First-principles data

At the DD-r2SCAN + one-dimensional multiphonon theory with HSE06 coupling level, Mn replacing Hf in baddeleyite-type HfO2 (spin magnetic moments of 3 and 4 μB in charge states 0 and -1, respectively) (remark: the host also self-traps holes; from an extrapolated curve; other routes probably dominate; depends on where the coupling is taken; such values missed their lab check badly, and real capture can be far faster) shows a direct non-radiative multiphonon capture cross-section for holes at room temperature, defect initially in charge state -1 of 2.3e-17 cm². At the DD-r2SCAN + one-dimensional multiphonon theory with HSE06 coupling level, a C vacancy defect in 4H-SiC [#186] (C site with quasi-cubic stacking, spin magnetic moments of 1 μB in the +1 charge state and 0 μB in the 0 charge state, with the 0 state in a metastable atomic configuration) (remark: a lower electronic state was found; from an extrapolated curve; other routes probably dominate; such values missed their lab check badly, and real capture can be far faster) shows a σn (direct multiphonon, 300 K, q = +1) of 1.7e-18 cm².